With DFT-HSE06, we obtain for F on O's site next to interstitial H in wurtzite ZnO (space group P63mc) (remark: F_O–H_i(+2) is lower with its parts further apart) a total magnetization for charge state q = +2 of 0 Bohr magnetons.

Calculations on the (010) surface of orthorhombic AgNiF3 (space group Cmcm, #63) (terminated by Ag over 2 F, from the bulk band edges) with DFT-HSE06 yield an ionization energy of 6.0 eV.

With DFT-r2SCAN, we obtain for a random alloy of Cu2Hg0.75Co0.25SnS4 (space group I-42m) an average nearest-neighbor distance d(Hg–S) of 2.56 angstrom and an average nearest-neighbor distance d(Co–S) of 2.31 angstrom.

Calculations on interstitial Co in 2H-MoS2 (space group P63/mmc) (in the growth that favours it most) with r²SCAN+rVV10 with HSE06 band edges yield an E_form at the VBM (q = +2) of 0.76 eV, an E_form at the VBM (q = +1) of 0.57 eV, an E_form at the VBM (q = 0) of 1.16 eV and an E_form at the VBM (q = -1) of 2.02 eV.

Calculations on the (10-2) surface of monoclinic CuTi2O2(PO4)2 (space group P21/c, #14) (terminated by O over Ti) with DFT-r2SCAN yield a depth of empty surface states below the conduction band minimum of 0.25 eV and an isotropic surface stress f (tensile positive) of 3.2 N/m.

With DFT-r2SCAN, we obtain for the (0001) surface of rhombohedral CaSc3Rh4 (space group R-3m, #166) (terminated by Rh over Sc and Rh and, on the other side, terminated by Ca over Rh) a mean specific surface energy of 1.34 J m-2 and a mean tensile surface stress averaged over in-plane directions of 2.4 N/m.

With r²SCAN with HSE06 band edges, we obtain for Tm_i in rhombohedral RbTmO2 (space group R-3m, #166) (remark: further charges may be stable) a free-to-bound emission linewidth at 300 K (hole capture in charge state +1) of 0.46 eV.

Calculations on Mg_Nd in rhombohedral KNdS2 (space group R-3m, #166) (in the growth that favours it most) with r²SCAN+rVV10 with HSE06 band edges (remark: further charges may be stable) yield an E_form at the VBM (q = +1) of 0.73 eV, an E_form at the VBM (q = 0) of 1.41 eV and an E_form at the VBM (q = -1) of 2.15 eV.